Simulation summary

When a (110)-oriented surface of Ga4Co5Mn in P4/mmm (8.0 Å slab) is calculated with DFT (r2SCAN) (remark: doubtful), the N(E) within ~0.2 eV of E_F is 0.491 states/eV per atom, the near-E_F spin polarization is -5.90 % and the maximum local spin moment is 3.678 Bohr magnetons. We ran DFT (r2SCAN) on a (001) slab of PtIr (~8 Å thick, outermost Ir replaced by Co) and found that its N(E) within ~0.2 eV of E_F is 1.252 states/eV per atom, its near-E_F spin polarization is -13.57 % and its maximum local spin moment is 2.221 Bohr magnetons. We ran DFT (PBEsol) on AgAu2Pd6 in C2/m and found that its N(E) within ~0.2 eV of E_F is 1.194 states/eV per atom, its isotropic shear modulus μ (Hill approximation) is 49.60 GPa, its VRH-averaged elastic modulus E is 136.7 GPa, its polycrystalline Poisson's ratio ν (Hill average) is 0.378, its polycrystalline P-wave velocity is 4.289 km/s and its polycrystalline shear wave velocity is 1.897 km/s. When a (110)-oriented surface of AlLa2Si in P21/m (10.0 Å slab) is calculated with DFT (r2SCAN), the N(E) within ~0.2 eV of E_F is 0.602 states/eV per atom. When Ti2AgAl3 in P3m1 is calculated with rVV10, the N(E) within ~0.2 eV of E_F is 0.726 states/eV per atom. We ran DFT (r2SCAN) on a (110)-oriented surface of IrV2Ti2 in I4/mmm (4.3 Å slab) and found that its N(E) within ~0.2 eV of E_F is 1.599 states/eV per atom. We ran HSEsol on SnIn5Ag2 in Cm and found that its N(E) within ~0.2 eV of E_F is 0.337 states/eV per atom. When Al5Co in P-3m1 is calculated with DFT (PBEsol), the N(E) within ~0.2 eV of E_F is 0.456 states/eV per atom, the near-E_F spin polarization is -16.28 %, the isotropic shear modulus μ (Hill approximation) is 48.60 GPa, the VRH-averaged elastic modulus E is 125.6 GPa, the elastic modulus C11 is 168.4 GPa and the elastic modulus C12 is 67.03 GPa. We ran MGGAC on the (100) surface of PdAuSn6Sb2 in C2 (17.4 Å film) and found that its N(E) within ~0.2 eV of E_F is 0.365 states/eV per atom. When an isolated sheet of TiZrSe2Te2 in P2/m (1L nanosheet) is calculated with rVV10, the N(E) within ~0.2 eV of E_F is 0.322 states/eV per atom. We ran hybrid DFT (HSE06) on a (10-10)-oriented surface of TlPdGd in P-62m (13.3 Å slab) and found that its N(E) within ~0.2 eV of E_F is 0.497 states/eV per atom, its near-E_F spin polarization is -4.20 % and its maximum local spin moment is 7.198 Bohr magnetons. When a (100)-oriented surface of ZrY2P3 in I4/mmm (9.7 Å slab) is calculated with DFT (PBEsol), the N(E) within ~0.2 eV of E_F is 0.251 states/eV per atom. When Mg3NiIn3Ge2 in P-62m is calculated with DFT (LDA), the N(E) within ~0.2 eV of E_F is 0.291 states/eV per atom. We ran DFT (LDA) on the (100) surface of CaIrB in C2/m (10.4 Å film) and found that its N(E) within ~0.2 eV of E_F is 0.339 states/eV per atom. When a (110)-oriented surface of InNiCoHf in F-43m (4.4 Å slab) is calculated with hybrid DFT (HSE06), the N(E) within ~0.2 eV of E_F is 0.523 states/eV per atom, the near-E_F spin polarization is -36.30 % and the maximum local spin moment is 1.588 Bohr magnetons. When a (100)-oriented surface of Ti4CO5 in C2/m (12.2 Å slab) is calculated with DFT (LDA), the N(E) within ~0.2 eV of E_F is 0.334 states/eV per atom. When a (001)-oriented surface of BiPdMg4 in C2/c (5.3 Å slab) is calculated with TM, the N(E) within ~0.2 eV of E_F is 0.359 states/eV per atom. We ran HISS on the (10-10) surface of WCr2 in P63/mmc (8.2 Å film) and found that its N(E) within ~0.2 eV of E_F is 0.538 states/eV per atom. We ran DFT (PBEsol) on a (010)-oriented surface of Ag3O4 in P21/c (13.8 Å slab) and found that its N(E) within ~0.2 eV of E_F is 0.579 states/eV per atom. We ran BEEF-vdW on SnTi4C2P in P-6m2 and found that its N(E) within ~0.2 eV of E_F is 0.353 states/eV per atom. When Sn2Pd3Mg2 in R3m is calculated with DFT (PBEsol), the N(E) within ~0.2 eV of E_F is 0.380 states/eV per atom, the isotropic shear modulus μ (Hill approximation) is 34.98 GPa, the VRH-averaged elastic modulus E is 94.45 GPa, the elastic modulus C11 is 163.9 GPa, the elastic modulus C12 is 92.93 GPa and the elastic modulus C13 is 65.59 GPa. When the (110) surface of Zr5Ru4Cu in P4/mmm (9.1 Å film) is calculated with DFT (PBEsol), the N(E) within ~0.2 eV of E_F is 0.811 states/eV per atom. We ran DFT (PBEsol) on a (100)-oriented surface of AlZn2Cu5 in I4/mmm (5.6 Å slab) (remark: doubtful) and found that its N(E) within ~0.2 eV of E_F is 0.289 states/eV per atom. When a (100)-oriented surface of Ni2UAs2 in P4/nmm (8.3 Å slab) is calculated with DFT (PBEsol), the N(E) within ~0.2 eV of E_F is 1.692 states/eV per atom, the near-E_F spin polarization is 71.19 % and the maximum local spin moment is 1.962 Bohr magnetons.